First-principles data

1. amorphous SiO2 with 4.1 OH per nm², C atom (in a molecule with no bond to the surface; bonded to O and Co; one of 6 alike) of intact adsorbed dicobalt hexacarbonyl tert-butylacetylene, coverage 0.69 per nm²: r2SCAN on r2SCAN+rVV10 geometries (remark: one small patch, and a learned potential made the glass; the surface is metastable, as it has a lower form; less sure, as electrons probably drifted into a level that the hole pulls down) Bader charge of C with the core hole (hole charge included) 0.44 e, increase in the adsorbate's Bader electron population with the core hole (an overestimate of the charge transfer) 0.05
2. Ru(0001) surface with a 1/4 ML p(2×2) oxygen adlayer in hcp hollow sites, C atom (bonded to 3 H and Si; C-Si 1.86 Å; one of 4 alike) of intact adsorbed SiMe3(NHSiMe3), surface coverage 0.99 nm⁻²: r2SCAN on r2SCAN+rVV10 geometries (remark: the hole is probably overscreened in this small cell) Bader charge of C with the core hole (hole charge included) -1.40 e, increase in the adsorbate's Bader electron population with the core hole (an overestimate of the charge transfer) 0.29
3. am-HfO$_2$ with a surface OH concentration of 6.7 per nm², C atom (bonded to 3 H and C; one of 3 alike) of intact adsorbed AlEt3, surface coverage 0.84 nm⁻²: r2SCAN on r2SCAN+rVV10 geometries (remark: one small patch, and a learned potential made the glass) ground-state QTAIM charge of C 0.00 e, Bader charge of C with the core hole (hole charge included) -1.09 e, increase in the adsorbate's Bader electron population with the core hole (an overestimate of the charge transfer) 0.07, range of initial-state C 1s core-level shifts among like atoms (max − min) 0.23 eV
4. bare alpha-Al$_2$O$_3$ (0001), C atom (bonded to O and 2 C, and to O of the surface) of intact adsorbed hexafluoroacetylacetone (enol), surface coverage 0.73 nm⁻²: r2SCAN on r2SCAN+rVV10 geometries (remark: at best metastable, as a reacted form is lower; a bond of the surface opens) ground-state QTAIM charge of C 1.12 e, Bader charge of C with the core hole (hole charge included) -0.01 e, increase in the adsorbate's Bader electron population with the core hole (an overestimate of the charge transfer) 0.56
5. pristine Mo(110), C atom (bonded to 3 H and C; one of 4 alike) of intact adsorbed Si(OEt)4, surface coverage 0.89 nm⁻²: r2SCAN on r2SCAN+rVV10 geometries (remark: partly dissociated, with a bond stretched by over 18%) ground-state QTAIM charge of C 0.02 e, range of initial-state C 1s core-level shifts among like atoms (max − min) 0.35 eV
6. (2×1)-reconstructed Si(100) surface with each dimer atom capped by one H, C atom (in C5H5Ru; bonded to H, 2 C and Ru; one of 5 alike) of the adsorbed product of the step Si-H* + RuCp2 → Si-Ru(C5H5)* + CpH, surface coverage 0.85 nm⁻²: r2SCAN on r2SCAN+rVV10 geometries (remark: the product may have lower forms; less sure, as electrons probably drifted into a level that the hole pulls down) Bader charge of C with the core hole (hole charge included) -1.20 e, increase in the adsorbate's Bader electron population with the core hole (an overestimate of the charge transfer) 0.54